Calculated properties

Q: What does PBE give for the point defect P_N (next to 3 Hf and 3 Zr) in trigonal C1 Hf1 N2 Zr2 (P3m1) (25% P)?
A: The electronic density of states near the Fermi level (within about 0.4 eV) is 0.287 states/eV per atom.

Q: What does LDA give for triclinic Al1 Ga1 N10 Sc8 (P-1) (remark: doubtful: the gap is so narrow that the bands may be inverted)?
A: The hole effective mass (harmonic mean over directions) is 0.410 m_0.

Q: What does PBEsol give for the point defect P_Ga⁰ in tetragonal Ga2 In1 P3 (I-4m2) (30-atom cell, from the pure elements)?
A: The E_f is 2.62 eV.

Q: What does vdW-DF2 give for tetragonal HZO (I-4m2)?
A: The theoretical E_g is 3.82 eV.